Q: What does r2SCAN give for BaY2Hf4Te12 in C2/m?
A: The density is 6.15 g/cm³, the energy above the lowest-energy combination of other phases is 34 meV atom⁻¹ and the cohesive energy (E_coh) is 4.59 eV atom⁻¹.

Task: estimate the r2SCAN result for Pd₆PbTe in Fm-3m.
Answer: density 11.99 g/cm³, energy above the lowest-energy combination of other phases 67 meV atom⁻¹, cohesive energy (E_coh) 3.94 eV atom⁻¹ and density of states at the Fermi energy 0.64 per eV per atom

Q: What does PBEsol give for CsLiB2C14 in Amm2?
A: The density is 2.54 g/cm³, the energy above the lowest-energy combination of other phases is 26 meV atom⁻¹ and the density of states at the Fermi energy is 0.01 per eV per atom.

Task: estimate the r2SCAN result for defect chalcopyrite mercury thiogallate in I-4.
Answer: density 4.85 g/cm³, energy above the lowest-energy combination of other phases -28 meV atom⁻¹ and cohesive energy (E_coh) 3.24 eV atom⁻¹
In experiments on it, the density is 5 g/cm³ (defect chalcopyrite).

Task: estimate the r²SCAN+U result for Co2O3 in I41/amd.
Answer: density 5.62 g/cm³ and energy above the lowest-energy combination of other phases 81 meV atom⁻¹
When Co2O3 (hexagonal) is measured, the density is 5.18 g/cm³.

Q: What does r2SCAN give for La₂AlRhO₆ in R-3?
A: The density is 7.17 g/cm³ and the cohesive energy (E_coh) is 6.38 eV atom⁻¹.

Task: estimate the r2SCAN result for Bi₂Al₈O₁₅ in C2/c.
Answer: density 5.81 g/cm³, energy above the lowest-energy combination of other phases 35 meV atom⁻¹ and cohesive energy (E_coh) 5.92 eV atom⁻¹

Q: What does r2SCAN give for Co₃Ni₂Ga₄Ge₂ in Immm?
A: The density is 8.55 g/cm³, the energy above the lowest-energy combination of other phases is 84 meV atom⁻¹, the cohesive energy (E_coh) is 4.05 eV atom⁻¹ and the density of states at the Fermi energy is 0.32 per eV per atom.

Q: What does r²SCAN+U+rVV10 give for Sr2NiF6 in Pbca?
A: The density is 4.84 g/cm³ and the energy above the lowest-energy combination of other phases is 20 meV atom⁻¹.

Task: estimate the r²SCAN+U result for Sc₃MoO₆ in R-3.
Answer: density 4.50 g/cm³ and energy above the lowest-energy combination of other phases 18 meV atom⁻¹

Q: What does PBEsol give for orthorhombic NiGe in Pnma?
A: The density is 8.32 g/cm³, the energy above the lowest-energy combination of other phases is -36 meV atom⁻¹ and the density of states at the Fermi energy is 0.29 per eV per atom.

Q: What does r2SCAN give for ScV₇O₁₉ in R-3?
A: The density is 2.01 g/cm³, the energy above the lowest-energy combination of other phases is 51 meV atom⁻¹ and the cohesive energy (E_coh) is 5.93 eV atom⁻¹.

Q: What does r2SCAN give for Fe₂Ga₅Si in Pnnm?
A: The density is 6.64 g/cm³, the energy above the lowest-energy combination of other phases is 64 meV atom⁻¹, the cohesive energy (E_coh) is 3.59 eV atom⁻¹ and the density of states at the Fermi energy is 0.14 per eV per atom.

Q: What does r2SCAN give for MnFe₄Co₆Si in C2/m?
A: The density is 8.05 g/cm³, the energy above the lowest-energy combination of other phases is 24 meV atom⁻¹, the cohesive energy (E_coh) is 4.86 eV atom⁻¹ and the density of states at the Fermi energy is 0.19 per eV per atom.

Task: estimate the r²SCAN+rVV10 result for Li3B13N13 in Pm.
Answer: density 2.20 g/cm³, energy above the lowest-energy combination of other phases 24 meV atom⁻¹, cohesive energy (E_coh) 6.40 eV atom⁻¹ and density of states at the Fermi energy 0.03 per eV per atom

Task: estimate the r2SCAN result for Zr₂Be₄H₃ in Pm.
Answer: density 4.45 g/cm³, cohesive energy (E_coh) 4.06 eV atom⁻¹ and density of states at the Fermi energy 0.177 per eV per atom